Simulation summary

When the reaction O-H* + Ru(acac)3 → O-Ru(acac)2* + Hacac (Ru(acac)3 = tris(acetylacetonato)ruthenium) at a full inhibitor layer of acetic acid (bound by AcOH + OH* → C2H3O2* + H2O; 3.4 per nm²), less one molecule per cell, on a-SiO₂ with a surface OH coverage of 4.1 per nm² (1.45 nm² cell, gas at 10 Pa) is calculated with transition-state theory on r²SCAN+rVV10 (remark: not checked against measurements; from a constrained structure, not a true saddle; one patch of a glass that a learned potential made; the slab has a lower form; the top may be a constrained point on the way into the layer; with estimated vibrations), the log10(k_−1/s⁻¹) for the reverse step at 250 °C is 4.6 and the log10 γ (γ = reaction probability per collision) at 250 °C is -15.0.